DFT results

At the HSE06 level, a Hf-for-La substitution complexed with a La vacancy in hexagonal La2O3 [P-3m1] (charge -3, spin 1/2, about C1 symmetry, nucleus: La with 7 O at 2.33 to 2.75 Å, 6.8 Å from the atom with the most spin) (remark: not fully relaxed; probably depends on the cell's size; the isotropic part lacks core polarization) shows an isotropic ¹³⁹La hyperfine coupling a of 14.6 MHz and an axial ¹³⁹La hyperfine coupling b (A∥ = a + 2b) of -0.28 MHz.